Computed values

crystal; case; theory; remark; thermodynamically stable charge state with EF at the 4H-SiC valence band maximum [e]; stable charge state at the CBM of 4H-SiC [e]
carbon interstitial (C_i) in the vicinity of the SiO2–4H-SiC(1-100) interface; 1.1 Å into the amorphous SiO2 from interface 1, bonded to 1 C + 1 O at charge +2, bonded to 1 O at charge -2; DFT-r2SCAN; "one site in one model; shallow levels aren't counted; includes a wider rearrangement of the stack; its rebonding leaves an atom further out short of a bond"; 1; -1